First-principles data

compound & symmetry & system & method & remark & result & expt. \\
\hline
Mn2HgS2Te & I-4m2 & - & LDA & not the ground state & net magnetic moment 1.57 μB/atom & - \\
MgLa2MoO6 & R-3 & - & PBEsol & - & net magnetic moment 0.20 μB/atom & - \\
PbHg3Te4 & P-43m & - & r2SCAN & doubtful: the gap is so narrow that the bands may be crossed or inverted & calculated smallest direct gap 0.793 eV & - \\
CdSc4P4Se & R3m & - & HSE06 & - & calculated smallest direct gap 2.247 eV & - \\
Hg5STe4 & Imm2 & +3% biaxial strain in the (010) plane & r2SCAN & - & energy relative to the unstrained cell 12.44 meV/atom; mean in-plane stress, positive in tension 1.961 GPa & - \\
LiZr3O6 & Cm & - & PBEsol & - & formation energy -3.16 eV/atom & - \\
CoIn2 & Fddd & - & WC & - & density of states within about 0.4 eV of the Fermi level 0.940 states/eV per atom & - \\
BaIn4Sb2 & C2/m & - & PET-OMAD-S (machine-learned potential) & - & shear modulus (Hill average) 13.39 GPa; Young's modulus (Hill average) 35.76 GPa; Poisson's ratio (Hill average) 0.336; longitudinal speed of sound in a polycrystal 2.851 km/s; transverse speed of sound in a polycrystal 1.418 km/s; elastic Debye temperature 152.6 K & - \\
Pb3MoO6 & C2/m & - & PBEsol & - & volume 15.1 Å³/atom & - \\
Sc3Ru2Ga & P4/mmm & -1% biaxial strain in the (001) plane & PBEsol & - & density of states within about 0.2 eV of the Fermi level 0.484 states/eV per atom; energy relative to the unstrained cell 2.102 meV/atom; mean in-plane stress, positive in tension -2.232 GPa & - \\
Pt2In3 & P-3m1 & -3% uniaxial strain along [11-20] & r2SCAN & - & volume 20.0 Å³/atom & - \\
SrPtP6 & C2/m & - & GLLB-SC & - & mean electron effective mass 0.48 m_e & - \\
ZnAl2SnN4 & Pm & Pm order with 46% unlike pairs & PET-OMat-S (machine-learned potential) & - & volume 12.2 Å³/atom & - \\
Al & Fm-3m & - & r2SCAN & - & density 2.823 g/cm³; mean distance to the nearest neighbour 2.821 Å; lattice constant a 3.989 Å; mean distance from the Al site to its 12 nearest neighbours 2.821 Å & density = 2702 kg/m³ (300 K), a = 4.05 Å (298 K, 99.996% purity) \\
BaSrGa4O8 & P1 & - & HSE06 & - & calculated band gap 4.78 eV & - \\
Cr2B & I4/mcm & -2% biaxial strain in the (001) plane & MS-PBEl & - & density of states within about 0.2 eV of the Fermi level 0.709 states/eV per atom; energy relative to the unstrained cell 13.74 meV/atom; mean in-plane stress, positive in tension -12.19 GPa & - \\